Simulation summary

SrZn2 [Imma] was studied in r2SCAN (remark: without LO-TO splitting), where its highest Γ-point phonon frequency equals 147 cm-1. Within r2SCAN, ordered Sc₂Se₀.₅S₂.₅ [#12] (remark: without LO-TO splitting) is found to have a highest Γ-point phonon frequency of 356 cm-1. Na₃PaF₈ [#139] was studied in r2SCAN (remark: without LO-TO splitting), where its highest Γ-point phonon frequency equals 542 cm-1. Hf₂ZrPd₄Sb₄ [#121] was studied in r2SCAN (remark: without LO-TO splitting), where its highest Γ-point phonon frequency equals 214 cm-1. Within r²SCAN+rVV10, Sr₈N₄S [#216] (remark: without LO-TO splitting) is found to have a highest Γ-point phonon frequency of 427 cm-1. BaBAsO₅ [#152] was studied in r2SCAN (remark: without LO-TO splitting), where its highest Γ-point phonon frequency equals 1119 cm-1. Ca₃UO₆ [#14] was studied in r2SCAN (remark: without LO-TO splitting), where its highest Γ-point phonon frequency equals 723 cm-1. GeVO₄ [#65] was studied in PBEsol+U (remark: without LO-TO splitting), where its highest Γ-point phonon frequency equals 800 cm-1. BeSiAsP [#24] was studied in r2SCAN (remark: without LO-TO splitting), where its highest Γ-point phonon frequency equals 572 cm-1. LaCuAl₃ [#107] was studied in r2SCAN (remark: without LO-TO splitting), where its highest Γ-point phonon frequency equals 328 cm-1. Ca2MnO4 [I4/mmm] was studied in r²SCAN+U (remark: without LO-TO splitting), where its highest Γ-point phonon frequency equals 634 cm-1. Ti₂VO₄ [#43] was studied in r²SCAN+U (remark: without LO-TO splitting), where its highest Γ-point phonon frequency equals 620 cm-1.